DFT results

When negative charge carriers (e⁻) in gamma-BaAlF5 is calculated with r2SCAN + spin-orbit coupling, the Seebeck coefficient at 900 K (doping 1e+18 per cm³) is -550 μV/K, the Seebeck coefficient at 900 K (doping 1e+19 per cm³) is -352 μV/K and the Seebeck coefficient at 900 K (doping 1e+20 per cm³) is -167 μV/K. We ran HSE06 hybrid DFT on electrons in Ba2SmNbO6 in Fm-3m and found that its Seebeck coefficient at 900 K (doping 1e+18 per cm³) is -762 μV/K, its Seebeck coefficient at 900 K (doping 1e+19 per cm³) is -564 μV/K, its Seebeck coefficient at 900 K (doping 1e+20 per cm³) is -365 μV/K and its Seebeck coefficient at 900 K (doping 1e+21 per cm³) is -169 μV/K. We ran HSE06 + spin-orbit coupling on holes in BaTa2O6 in Pbam and found that its Seebeck coefficient at 900 K (doping 1e+18 per cm³) is 799 μV/K, its Seebeck coefficient at 900 K (doping 1e+19 per cm³) is 601 μV/K, its Seebeck coefficient at 900 K (doping 1e+20 per cm³) is 403 μV/K and its Seebeck coefficient at 900 K (doping 1e+21 per cm³) is 210 μV/K. We ran HSE06 + spin-orbit coupling on electrons in α-KHF2 in I4/mcm and found that its Seebeck coefficient at 900 K (doping 1e+18 per cm³) is -563 μV/K, its Seebeck coefficient at 900 K (doping 1e+19 per cm³) is -366 μV/K and its Seebeck coefficient at 900 K (doping 1e+20 per cm³) is -180 μV/K. We ran HSE06 + spin-orbit coupling on hole-type charge carriers in tetragonal Sr2MgMoO6 and found that its Seebeck coefficient at 900 K (doping 1e+18 per cm³) is 841 μV/K, its Seebeck coefficient at 900 K (doping 1e+19 per cm³) is 643 μV/K, its Seebeck coefficient at 900 K (doping 1e+20 per cm³) is 445 μV/K and its Seebeck coefficient at 900 K (doping 1e+21 per cm³) is 248 μV/K. We ran HSE06 + spin-orbit coupling on hole-type charge carriers in AlSnSe2 in No. 140 and found that its Seebeck coefficient at 900 K (doping 1e+18 per cm³) is -5 μV/K, its Seebeck coefficient at 900 K (doping 1e+19 per cm³) is -5 μV/K, its Seebeck coefficient at 900 K (doping 1e+20 per cm³) is -5 μV/K and its Seebeck coefficient at 900 K (doping 1e+21 per cm³) is -8 μV/K. We ran HSE06 + spin-orbit coupling on negative charge carriers (e⁻) in LiLa4AuO8 in No. 65 and found that its Seebeck coefficient at 900 K (doping 1e+18 per cm³) is -691 μV/K, its Seebeck coefficient at 900 K (doping 1e+19 per cm³) is -493 μV/K, its Seebeck coefficient at 900 K (doping 1e+20 per cm³) is -295 μV/K and its Seebeck coefficient at 900 K (doping 1e+21 per cm³) is -103 μV/K. We ran HSE06 + spin-orbit coupling on holes in HgZnS2 in Pmn21 and found that its Seebeck coefficient at 900 K (doping 1e+18 per cm³) is 669 μV/K, its Seebeck coefficient at 900 K (doping 1e+19 per cm³) is 472 μV/K, its Seebeck coefficient at 900 K (doping 1e+20 per cm³) is 278 μV/K and its Seebeck coefficient at 900 K (doping 1e+21 per cm³) is 123 μV/K. We ran HSE06 + spin-orbit coupling on hole-type charge carriers in MgMo2O7 in No. 14 (remark: The holes are so heavy that they may hop rather than move in bands, which the calculation assumes) and found that its Seebeck coefficient at 900 K (doping 1e+18 per cm³) is 863 μV/K, its Seebeck coefficient at 900 K (doping 1e+19 per cm³) is 665 μV/K, its Seebeck coefficient at 900 K (doping 1e+20 per cm³) is 466 μV/K and its Seebeck coefficient at 900 K (doping 1e+21 per cm³) is 268 μV/K. We ran HSE06 + spin-orbit coupling on hole-type charge carriers in KAs4O6(N3) in No. 191 and found that its Seebeck coefficient at 900 K (doping 1e+18 per cm³) is 769 μV/K, its Seebeck coefficient at 900 K (doping 1e+19 per cm³) is 571 μV/K, its Seebeck coefficient at 900 K (doping 1e+20 per cm³) is 372 μV/K and its Seebeck coefficient at 900 K (doping 1e+21 per cm³) is 171 μV/K. When negative charge carriers (e⁻) in Sn3TeSeS in No. 11 is calculated with r2SCAN + spin-orbit coupling (remark: The undoped crystal's own electrons and holes change the coefficient by 10 μV/K or more up to 10¹⁸ per cm³ at 600 K and up to 10¹⁹ at 900 K, and the second set's often at heavier doping and lower temperature too. Those values hang on the gap, and on giving electrons and holes the same relaxation time. r2SCAN usually makes a gap too narrow. HSE06 gives these bands a gap of 0.54 eV), the Seebeck coefficient at 900 K (doping 1e+18 per cm³) is -146 μV/K, the Seebeck coefficient at 900 K (doping 1e+19 per cm³) is -226 μV/K and the Seebeck coefficient at 900 K (doping 1e+20 per cm³) is -140 μV/K. We ran HSE06 hybrid DFT on negative charge carriers (e⁻) in KPrO2 in No. 166 and found that its Seebeck coefficient at 900 K (doping 1e+18 per cm³) is -693 μV/K, its Seebeck coefficient at 900 K (doping 1e+19 per cm³) is -495 μV/K, its Seebeck coefficient at 900 K (doping 1e+20 per cm³) is -299 μV/K and its Seebeck coefficient at 900 K (doping 1e+21 per cm³) is -127 μV/K.